Within r2SCAN, the (110) face of IrO$_{4}$Ti (space group I4$_{1}$md) (6.9 Å thick layer) is found to have a work function of 6.6 eV.
Within HSE06, the (10$\bar{1}$0) face of Al$_{3}$PtSi$_{2}$Y$_{3}$ (space group P$\bar{6}$2m) (5.9 Å thick layer) is found to have a work function of 3.2 eV.
The (100) face of GeIn$_{4}$S$_{3}$ (space group Pmmn) (13.9 Å thick layer) was studied in PBEsol, where its work function equals 4.0 eV.
The (0001) surface of ScAl2Si2 (space group P-3m1) (6.2 Å film) was studied in LDA, where its work function equals 4.4 eV.